DFT (LDA) gives Ti3In (I4/mmm, tetragonal) (+1% uniaxial strain along [001]) a lowest optical phonon at the zone centre (negative if imaginary) of 130.3 cm⁻¹.
DFT-PBEsol predicts that Ti3Co2Cu (P4/mmm, tetragonal) (-1.5% biaxial strain in the (001) plane) has a lowest optical phonon at the zone centre (negative if imaginary) of 90.77 cm⁻¹.
DFT-PBEsol predicts that beta-molybdenum digermanide (+1.6% uniaxial strain along [001], other dimensions held) has a lowest optical phonon at the zone centre (negative if imaginary) of 188.4 cm⁻¹.
DFT-PBEsol gives NiAgCu3 (Imm2) (-1.5% biaxial strain in the (001) plane) a lowest optical phonon at the zone centre (negative if imaginary) of 103.9 cm⁻¹.